DFT results

Compound; Space group; Case; Theory; Volume [Å³/atom]
FeCo5; P-62m; -; r2SCAN meta-GGA; 11
LaSe2; C2/m; -; HISS; 30
Ba2Eu2InGa3Al4; I4mm; -; r2SCAN meta-GGA; 27
Hf4IrAg; P4/mmm; -; HSEsol; 19
Nb3Mo3Al2; R32; -; SCAN; 16
CsNa2InCl6; R3; -; HSE06 hybrid DFT; 30
Ba2Sc2AsP; Imma; -; HSE06 hybrid DFT; 33
Ti2WC2Si; P-6m2; -; MS-B86bl; 12
CdHg2S2Se; C2; -; r2SCAN meta-GGA; 25
In2BC2; I4/mmm; -; MS-B86bl; 14
Ti2Mo2S5Te3; P3m1; ε_[1-100] = +1.5%, uniaxial; r²SCAN+D3(BJ); 21
NaScAg2Cl6; R3; -; PET-OMAD-S (machine-learned potential); 23
Cr3IrN; Pm-3m; -; HSE06 hybrid DFT; 11
CaPtSiGe2; I4mm; -; PET-OMat-S (machine-learned potential); 19
Ti2SnPtSe8; P2/m; -; rVV10; 24
Pd3Cd; Pmm2; -; HSEsol+SOC; 15